HSEsol run on MgTe2O5 (space group P42/nbc) finished: calculated energy gap = 4.65 eV
r2SCAN run on calcium copper oxide (Ca2Cu3O5) (space group Cmmm) finished: calculated energy gap = 0.66 eV
r²SCAN+rVV10 run on LaCBr (space group C2/m) finished: calculated energy gap = 0.00 eV [observed: band gap 0 eV (Gd2C2I2 type, a metal, no gap)]
PBE run on zirconium beryllium silicide (Zr2Be3Si) (space group P63/mmc) finished: calculated energy gap = 0.00 eV
HSE06 run on Nb2Te2ICl5 (space group P2) finished: calculated energy gap = 1.67 eV
HSE06 run on AcTh2PS4 (space group P212121) finished: calculated energy gap = 1.37 eV
DD-r²SCANH with spin-orbit coupling run on Li2ZrBr4Cl2 (space group Cc) finished: calculated energy gap = 5.26 eV
HSE06 run on IO2 (space group C2) finished: calculated energy gap = 3.47 eV